Within SevenNet-l3i5 (machine-learned potential), InAlO3 (indium aluminum oxide) (R-3c) is found to have a formation energy of -2.19 eV per atom.
Ta2O5 (tantalum pentoxide) (Pmmn) was studied in SevenNet-0 (machine-learned potential), where its formation energy equals -2.89 eV per atom. Experiment gives Ta2O5 (phase not stated) a formation enthalpy of -488.8 kcal/mol (298 K, combustion calorimetry).
Within LDA, a sheet of BiInSe3 (R3m) (1 layer) (remark: doubtful: it includes the strain energy of another functional's geometry) is found to have a formation energy of -0.37 eV per atom.
CaSbAsO6 (P312) was studied in r2SCAN, where its formation energy equals -2.04 eV per atom.
CuS2 (copper disulfide) (Pnnm) was studied in PBE, where its formation energy equals -0.11 eV per atom.
Within r2SCAN+rVV10, Be3ZnSTe3 (R3m) is found to have a formation energy of -0.58 eV per atom.
Within MACE-MPA-0 (machine-learned potential), ordered Mg0.2Cd0.8Te (I-4m2) is found to have a formation energy of -0.57 eV per atom.
Within r2SCAN+D3(BJ), InGaSSe (R3m) is found to have a formation energy of -0.70 eV per atom.
keatite (silica) was studied in PBEsol, where its formation energy equals -2.76 eV per atom. As measured, SiO2 (alpha quartz, P3121) has a formation enthalpy of -910.94 kJ/mol.
Within PBE, Ga3AlAsN3 (Pm) (remark: doubtful: it includes the strain energy of another functional's geometry) is found to have a formation energy of -0.43 eV per atom.
Cs2PtCl3Br3 (R3m) was studied in PBE, where its formation energy equals -1.24 eV per atom.
Within PBE, HfZrTiSiO8 (I-4m2) is found to have a formation energy of -3.18 eV per atom.